[r²SCAN] AuCdSr [#62]: bulk resistivity times mean free path along the axis where the product is largest = 22.6 ×10⁻¹⁶ Ω m²
[r²SCAN] Ba2GaPt4Sb3 [#115]: bulk resistivity times mean free path along the axis where the product is largest = 34.1 ×10⁻¹⁶ Ω m²